{"compound": "Te-substituted diamond (Fd-3m, Te/(Te+C) = 0.781%, Te content 1.4×10²¹ cm⁻³)", "system": "neutral impurities periodically arranged on sites of 3m symmetry, undoped crystal's r2SCAN cell dimensions, no spin-orbit interaction", "method": "r2SCAN meta-GGA", "remark": "not checked against measurements; another form is close in energy, and other methods may prefer it", "calculated mean position of the Te p gap level above E_VBM [eV]": 3.66, "calculated lower edge of the Te p gap level relative to the VBM [eV]": 3.37, "calculated top of the Te p level in the gap, above the valence band edge [eV]": 3.84, "occupancy of the Te p level in the band gap [%]": 100, "Te share of the in-gap Te p level [%]": 35}